hexagonal VSi2 [P6222, No. 180], anti-site disordering, long-range order parameter S = 0.50, with 1 fully ordered and 0 fully disordered by LDA on PBEsol geometries (remark: the lattice partly rebuilt itself on relaxing; a cell changed shape, which a film might not allow) -> density of states at the Fermi level 0.54 states/(eV atom), energy above the perfect crystal 0.356 eV/atom
cubic RuAl [Pm-3m, No. 221], unsupported 0.75-nm-thick nanosheet with (100) faces, made, 5 atomic planes, Al termination on each side, ordered Cl adsorption on the top surface at 5.6 atoms nm⁻² by PBEsol on rescaled r2SCAN geometries -> density of states at the Fermi level (per atom of the conductor) 0.364 states/(eV atom)
IrAl [Pm-3m], antisite disorder, long-range order parameter 0.51, where 1 is ordered and 0 random by r2SCAN on PBEsol geometries (remark: the lattice partly rebuilt itself on relaxing; a cell changed shape, which a film might not allow; not fully relaxed) -> density of states at the Fermi level 0.38 states/(eV atom), energy above the perfect crystal 0.408 eV/atom
orthorhombic NiSi [Pnma, No. 62], unsupported 3.07-nm-thick nanosheet with (100) faces, made, 48 atomic layers thick, Si surface and Ni subsurface layers on each side, 0.87 Å apart before relaxation by r²SCAN -> density of states at the Fermi level 0.321 states/(eV atom)
a-RhAl, melted and then quenched by r2SCAN on PBEsol geometries (remark: a learned potential made the glass) -> density of states at the Fermi level 0.42 states/(eV atom), energy above the Pm-3m crystal 0.381 eV/atom
tetragonal MoSi2 [I4/mmm, No. 139], randomly located molybdenum vacancy defects (V_Mo), 10% of Mo sites, equivalent to 3.2 per 100 total lattice sites by GGA-PBEsol -> density of states at the Fermi level 0.088 states/(eV atom)
cubic W [Im-3m, No. 229], isolated [110] wire in vacuum, 0.6 nm in diameter,, 8 atoms in one repeat length by r²SCAN (remark: magnetic here, unlike the bulk, perhaps spuriously) -> density of states at the Fermi level 0.989 states/(eV atom)
hexagonal Ti [P63/mmc, No. 194], randomly distributed B interstitials, 12.0 for every 100 atomic sites of the perfect crystal by GGA-PBEsol (remark: the lattice partly rebuilt itself on relaxing; a cell changed shape, which a film might not allow) -> density of states at the Fermi level 1.2 states/(eV atom)
cubic ZrN [Fm-3m, No. 225], randomly distributed substitutional Al on Zr sites, 6% of Zr sites, equivalent to 2.9 per 100 total lattice sites by r2SCAN on PBEsol geometries -> density of states at the Fermi level 0.31 states/(eV atom)
RhSi [Pnma], randomly placed interstitial O atoms, 6.0 per 100 lattice sites by GGA-PBEsol (remark: many defects may have changed form on relaxing) -> density of states at the Fermi level 0.34 states/(eV atom)
cubic Al [Fm-3m, No. 225], randomly distributed N interstitials, 5.8 for every 100 atomic sites of the perfect crystal by r2SCAN on PBEsol geometries -> density of states at the Fermi level 0.35 states/(eV atom)
CoSi2 [Fm-3m], free-standing 1.64 nm diameter [100] nanowire, 90 atoms per repeat, as Co30Si60 by r²SCAN (remark: partly reconstructed from the ideal cut) -> density of states at the Fermi level 0.388 states/(eV atom)
cubic Ta [Im-3m, No. 229], isolated [110] wire in vacuum, 1.33 nm in diameter,, 36 atoms in one repeat length by PBEsol on rescaled r2SCAN geometries (remark: functionals differ widely on its moments) -> density of states at the Fermi level 1.43 states/(eV atom)
cubic Al3Zr [Pm-3m, No. 221], randomly distributed substitutional Zr on Al sites, 8% of Al sites, equivalent to 5.8 per 100 total lattice sites by GGA-PBEsol -> density of states at the Fermi level 0.43 states/(eV atom)
hexagonal Ru [P63/mmc, No. 194], unsupported 1.71-nm-thick nanosheet with (0001) faces, made, 8-atomic-layer-thick film by PBEsol + non-self-consistent spin-orbit coupling on rescaled r2SCAN geometries -> density of states at the Fermi level 0.961 states/(eV atom)
cubic Cu [Fm-3m, No. 225], randomly distributed N interstitials, 12.0 for every 100 atomic sites of the perfect crystal by LDA on PBEsol geometries -> density of states at the Fermi level 0.33 states/(eV atom)